r2SCAN on r2SCAN+rVV10 geometries run on clean (101) face of TiO2 in the anatase structure, Cl atom (bonded to Cl, and to Ti of the surface) of intact adsorbed Cl2, at a coverage of 0.86/nm² (remark: less sure, as electrons probably drifted into a level that the hole pulls down) finished: Bader charge of Cl with the core hole (hole charge included) = 0.37 e, gain in QTAIM electron population of the adsorbate due to the core hole (exaggerates the charge transfer) = 0.40